Calculations on a neutral S vacancy (site 2 of 3) in Ga7AlSe5S3 in P3m1 (48-atom cell) with rVV10 yield a calculated largest eigenvalue gap in the neighborhood of the Fermi level of 0.296 eV and a calculated E_LUMO − E_HOMO of 0.296 eV. Calculations on vanadium substituting for polonium in Rb2PoCl6 in I4/m (1/4 substitution) with r²SCAN yield a substitution energy of -2.46 eV. With rVV10, we obtain for Ag2CdP2S6 in C2/c (remark: doubtful) a reciprocal of the direction-averaged inverse hole effective mass of 1.192 m₀. Calculations on a neutral N vacancy in MnWN2 in P63/mmc (32-atom cell) with PBEsol yield an electronic DOS in a window of about ±0.4 eV centered on the Fermi energy of 0.531 states/eV per atom, a degree of spin polarisation around E_F of -5.56 % and a largest local magnetic moment (spin contribution) of 2.430 Bohr magnetons. With LDA, we obtain for Ca3Pd2In3Ge in P31m an electronic DOS in a window of about ±0.4 eV centered on the Fermi energy of 0.415 states/eV per atom. With PBEsol, we obtain for the Ta3Al(010) surface in Cmcm (slab thickness = 4.7 Å) an electronic DOS in a window of about ±0.2 eV centered on the Fermi energy of 1.056 states/eV per atom. Calculations on cadmium substituting for antimony in Hf2Sb in I4/mmm (1/16 substitution) with vdW-DF2 (remark: doubtful: it includes the strain energy of another functional's geometry) yield a substitution energy of 0.87 eV. With r²SCAN, we obtain for neutral interstitial oxygen in Ca5Mg in P4/mmm (24-atom supercell) an electronic DOS in a window of about ±0.4 eV centered on the Fermi energy of 0.964 states/eV per atom. Calculations on a neutral titanium vacancy defect in TiAl2Cl8 in C2/c (44-atom host supercell, chemical potentials taken from the elemental phases) with r²SCAN+D3(BJ) yield an E_form of 2.21 eV. With HSE06, we obtain for the CN(010) surface in Pnnm (slab thickness = 10.6 Å) (remark: doubtful) a WF of 4.25 eV. Calculations on Ti4N in Pm-3m with r²SCAN yield a heat of formation of -0.83 eV atom⁻¹. With HSEsol, we obtain for the Bi2Se3(100) surface in P2_1/m (slab thickness = 21.7 Å) a calculated E_g^dir of 1.626 eV. Experimentally, bulk Bi2Se3 (R-3m) has a band gap of 0.3 eV (298 K).